Q: What does PBEsol give for TaNbMo6 (P4/mmm) (1 + 1 superlattice)?
A: The density of states within about 0.4 eV of the Fermi energy is 0.520 states/eV per atom.